Calculated properties

Q: What does PET-MAD-S 1.6 (machine-learned potential) give for MgZn2S2Se [I-4m2]?
A: The softest optical mode frequency at q = 0 (negative if unstable) is 77.13 cm⁻¹, the average κL at room temperature is 14.87 W/(m K), the phonon thermal conductivity perpendicular to the c-axis at room temperature is 16.56 W/(m K) and the isotopically pure lattice thermal conductivity κ_pure at room temperature, averaged over x, y and z is 15.46 W/(m K).

Task: estimate the r²SCAN result for NbAl2Mn3 [P4/mmm] (on the lattice of HfAl2Mn3).
Answer: softest optical mode frequency at q = 0 (negative if unstable) 116.2 cm⁻¹

Task: estimate the SevenNet-0 (machine-learned potential) result for Zr₂NbC [P6̄m2, #187].
Answer: softest optical mode frequency at q = 0 (negative if unstable) 28.62 cm⁻¹

Task: estimate the GGA-PBEsol result for KRbLaYTe₄ [P2/m, #10] ((001)-plane biaxial strain: +1.6%).
Answer: softest optical mode frequency at q = 0 (negative if unstable) 45.07 cm⁻¹